Zr$_{3}$TiS$_{4}$Se$_{4}$ (Cm)
functional: PBEsol+DMFT
largest screened d-shell local moment in the paramagnetic phase: 0.044 μ_B
maximum equal-time d-shell moment: 1.434 μ_B

HgZn3STe3 (Amm2), (010) surface, 12.7 Å film
functional: r2SCAN
E$_{vac}$ − E$_{CBM}$: 4.86 eV

V$_{3}$SnO$_{8}$ (P1), chromium replacing vanadium (site 3 of 3), site fraction 1/9
functional: r2SCAN+rVV10
total spin magnetic moment of the cell: 10 μ_B
highest spin magnetic moment among all atomic sites: 2.500 μ_B

cobalt(II) pyrophosphate (Co$_{2}$P$_{2}$O$_{7}$) (P2$_{1}$/c), (010) facet, 4.8 Å thick
functional: PBEsol
remark: not the ground state
net magnetic moment μ: 0.55 μB per atom